{"compound": "N1 W1", "space_group": "Pm3̄m, No. 221", "system": "V_N–O complex, O coordinated by 4 W", "method": "DFT (r2SCAN)", "remark": "not checked against measurements; the lowest interstitial has a host atom off its site, which may take a high barrier to reach; in the undisturbed crystal it would dissolve less, bind to vacancies much more strongly and perhaps move faster", "binding energy of interstitial O to the vacancy (positive if they attract, without zero-point energy) [eV]": 3.10, "binding energy of interstitial O to the vacancy (positive if they attract, with zero-point energy) [eV]": 3.10}